Formula & Case & Functional & Remark & on-site IFC of Zr (softest axis) [eV/Å²] & on-site force constant of Zr along the intermediate principal axis [eV/Å²] & Largest eigenvalue of the on-site force-constant matrix of Zr [eV/Å²] \\
\hline
zinc-blende boron nitride & $\mathrm{Zr_{B}}$, neutral charge state with 1 unpaired electron & r2SCAN & the force constants are rough & 30.6 & 32.9 & 44.2 \\